[r2SCAN meta-GGA] TiSnTaTe6, 2D slab (remark: doubtful): work function = 5.1 eV
[GGA-PBEsol] As2Se3, 2D slab, uniaxial ε = +1.6% along the shortest lattice translation: E_strained − E_unstrained = 0.405 meV atom⁻¹, uniaxial membrane stress (negative in compression) = 0.158 N/m
[DFT-LDA] Al4Se3S [P3m1]: electron effective mass = 0.47 m0
[DFT-LDA] ZrSi5N8 [I-4]: calculated smallest direct gap = 3.356 eV
[SCAN] In4Se3S, sheet, +0.8% biaxial strain in its plane (remark: doubtful): electron affinity = 4.4 eV
[r2SCAN+D3(BJ)] WSSe [R3m]: ρ = 8.520 g/cc, mean NN distance = 2.449 Å, length of lattice vector a = 3.235 Å, lattice parameter c = 19.02 Å, average nearest-neighbor distance at the 6-coordinate W site = 2.468 Å
[PET-OMat-S (machine-learned potential)] CdS [P63mc], using the CdSe cell parameters: incompressibility = 27 GPa; vs experiment: unstrained CdS (hexagonal, P63mc): bulk modulus 61.4 GPa (single crystal, 293 K, Reuss value from single-crystal elastic constants)
[r2SCAN meta-GGA] Mg2SnSiO6 [R3], +3% biaxial strain in the (0001) plane, other dimensions held: E_strained − E_unstrained = 26.61 meV atom⁻¹, average in-plane stress (tensile positive) = 13.53 GPa
[r2SCAN meta-GGA] Ga2Al2N3As [Cm], +1.5% [001] uniaxial strain: density of electronic states g(E) within roughly 0.2 eV on either side of the Fermi level = 0.057 states/eV per atom
[DFT-LDA] MgSnGe2O7 [C2]: ΔHf = -2.2 eV/atom
[GGA-PBE] WVO4 [I-4m2], on the lattice of TiVO4: mean NN distance = 1.923 Å, average nearest-neighbor distance at the 6-coordinate W site = 1.925 Å
[GGA-PBE] Ta3SbSe10 [P4mm]: ΔHf = -0.1 eV/atom